DFT results

Crystal, Case, Functional, Remark, Shortest bond from adsorbate F to surface Pt [Å], Largest change in Xe-F bond length on adsorption [Å]
XeF2 on the bare platinum (111) surface, "not dissociated, surface concentration 0.94E14 cm-2", r2SCAN+rVV10, "a lower site may have been missed; at best metastable, as a reacted form is lower in r2SCAN+rVV10", 2.40, 0.074